- appearance of Cl⁺ from gaseous C₂H₅Cl under electron impact (co-products: C₂H₅ + 2 e⁻), parent molecule: chloroethane: CCSD(T)//ωB97X-D3(BJ) thermochemical threshold energy at 0 K 16.45 eV
- appearance of I⁺ from gaseous TaO₂I under electron impact (co-products: TaO₂ + 2 e⁻): r2SCAN-D4//ωB97X-D3(BJ) (remark: not checked against measurements; includes a large, rough spin-orbit shift) thermochemical threshold energy at 0 K 13.58 eV
- loss of a neutral Mo atom on electron ionization of gaseous Mo(CO) to leave CO⁺ and 2 free electrons: B2GP-PLYP-D3(BJ)//ωB97X-D3(BJ) (remark: not checked against measurements) thermochemical threshold energy at 0 K 14.46 eV
- the gas-phase ion-pair formation e⁻ + GeMe3Et → GeMe2Et⁺ + CH3⁻ + e⁻: PBE0-D3(BJ)//ωB97X-D3(BJ) (remark: not checked against measurements) thermochemical threshold energy at 0 K 9.59 eV
- the gas-phase ion-pair formation e⁻ + CFBrI2 → CFI2⁺ + Br⁻ + e⁻: CCSD(T)//ωB97X-D3(BJ) (remark: not checked against measurements) thermochemical threshold energy at 0 K 6.82 eV
- dipolar dissociation (DD) channel e⁻ + ReO₃Cl → O⁻ + [ReO₂Cl]⁺ + e⁻ (gas phase): B2GP-PLYP-D3(BJ)//ωB97X-D3(BJ) (remark: not checked against measurements) thermochemical threshold energy at 0 K 14.50 eV
- the gas-phase dissociative ionization e⁻ + HfF4(NH3) → HfF3(NH3)⁺ + F + 2 e⁻: B2GP-PLYP-D3(BJ)//ωB97X-D3(BJ) (remark: not checked against measurements) thermochemical threshold energy at 0 K 12.87 eV
- the gas-phase dissociative ionization e⁻ + AsN → As⁺ + N + 2 e⁻, parent molecule: arsenic mononitride: PBE0-D3(BJ)//ωB97X-D3(BJ) (remark: an atom's spin-orbit lowering may be too small) thermochemical threshold energy at 0 K 14.35 eV
- ion-pair process e⁻ + NbF₅(AsH₃) → [NbF₅]⁻ + [AsH₃]⁺ + e⁻ (gas phase): B2GP-PLYP-D3(BJ)//ωB97X-D3(BJ) (remark: not checked against measurements) thermochemical threshold energy at 0 K 8.28 eV
- SnCl(CO) + Cl⁻ channel of DEA to gaseous SnCl₂(CO): B2GP-PLYP-D3(BJ)//ωB97X-D3(BJ) (remark: not checked against measurements) thermochemical threshold energy at 0 K 0.38 eV
- gas-phase dissociative ionization e⁻ + Se(vinyl)Cl → Se(vinyl)⁺ (rearranged) + Cl + 2 e⁻: CCSD(T)//ωB97X-D3(BJ) (remark: not checked against measurements; a ground state's spin is unsure) thermochemical threshold energy at 0 K 10.96 eV
- Si(NCO)(g) + e⁻ → Si(g) + NCO⁻(g): PBE0-D3(BJ)//ωB97X-D3(BJ) (remark: not checked against measurements) thermochemical threshold energy at 0 K 1.29 eV
- gas-phase dissociative ionization e⁻ + SiCpCl2 → SiCl2 + Cp⁺ + 2 e⁻: PBE0-D3(BJ)//ωB97X-D3(BJ) (remark: not checked against measurements) thermochemical threshold energy at 0 K 9.65 eV
- appearance of H⁺ from gaseous RuH₂(CO)₂ under electron impact (co-products: RuH(CO)₂ + 2 e⁻): CCSD(T)//ωB97X-D3(BJ) (remark: not checked against measurements) thermochemical threshold energy at 0 K 16.63 eV
- gas-phase dissociative ionization e⁻ + CH2=C=CH2 → CH2C≡CH⁺ + H + 2 e⁻, parent molecule: allene: ωB97M-V//ωB97X-D3(BJ) thermochemical threshold energy at 0 K 12.49 eV
- the gas-phase dissociative ionization e⁻ + OCH2CF3 → CF3CHO + H⁺ + 2 e⁻, parent molecule: 2,2,2-trifluoroethoxyl radical: ωB97M-V//ωB97X-D3(BJ) (remark: not checked against measurements) thermochemical threshold energy at 0 K 14.51 eV